HfTaSeTe₃ in Pm (under biaxial strain of +2% in the (001) plane, other dimensions fixed) was studied in r2SCAN+rVV10, where its computed band gap equals 0.00 eV.
Within GGA-PBEsol, Nb₂C in P3̄m1 (+0.75% (101̄0) biaxial strain) is found to have an average DOS within approximately ±0.2 eV of the Fermi level of 0.425 states/eV per atom, a mean Fermi speed of 3.628 10⁵ m/s, a strain energy of 0.612 meV/atom and an average in-plane stress (σ_xx + σ_yy)/2 (tensile > 0) of 1.978 GPa.
Within HSE, Cs₃Rb₂CuBiSb in R3m is found to have a computed minimum direct energy gap of 1.488 eV.
KFeO3 in R-3 was studied in TASK, where its maximum atom-resolved spin moment equals 2.780 μB.
Within r2SCAN+D3(BJ), GaSeS in P1̄ is found to have a formation energy of -0.59 eV atom⁻¹.
Within r²SCAN, NbW₃S₇Te in P3m1 is found to have an average DOS within approximately ±0.4 eV of the Fermi level of 0.210 states/eV per atom.
CaBi₂ZrO₆ in R3 was studied in vdW-DF2, where its computed band gap equals 3.26 eV.
Sc₂HfNiCu₂Al₃ in Amm2 (+2.4% (001) biaxial strain) was studied in r²SCAN, where its average DOS within approximately ±0.2 eV of the Fermi level equals 0.598 states/eV per atom, its strain energy equals 10.93 meV/atom and its average in-plane stress (σ_xx + σ_yy)/2 (tensile > 0) equals 4.343 GPa.
In₂AsSb in Cm was studied in HSE12s (remark: doubtful: it includes the strain energy of another functional's geometry), where its ΔE relative to the Pmc21 configuration equals 10.12 meV/atom.
Within r²SCAN, Au8Ag3 in C2/m (+1.5% biaxial strain in the (001) plane) (remark: doubtful: the k-mesh, or the interpolation on it, may be too coarse) is found to have an average DOS within approximately ±0.4 eV of the Fermi level of 0.252 states/eV per atom.
Within GGA-PBEsol, Au3TaSe4 in P-43m is found to have a volume of 27.1 Å^3/atom.
Sc₂O₃ in C2/m (sheared by +3.6% between the [001] and [010] axes) was studied in rigid-ion Morse (force field), where its strain energy equals 3.133 meV/atom and its tangential stress equals 2.284 GPa.
Within LAK, Li₂CuSbS₄ in Pc is found to have a computed minimum direct energy gap of 1.372 eV.
Li₂Al₂SeS₃ in Amm2 (P1 site ordering, fraction of unlike pairs = 50%) was studied in HSE, where its D_calc equals 2.447 g/cm3, its mean nearest-neighbor separation equals 2.281 Å, its lattice constant a equals 7.833 Å, its b lattice parameter equals 7.742 Å and its lattice parameter c equals 10.88 Å.
FeNiF₆ in R3̄ was studied in r²SCAN, where its average DOS within approximately ±0.2 eV of the Fermi level equals 0.200 states/eV per atom, its spin polarisation of the electronic states near the Fermi level equals 100 % and its maximum atom-resolved spin moment equals 3.975 μB.
Within PET-OMat-S (machine-learned potential), GdAu₂Pb in Fm3̄m (remark: without LO-TO splitting) is found to have a highest optical phonon frequency at Γ of 96 cm-1.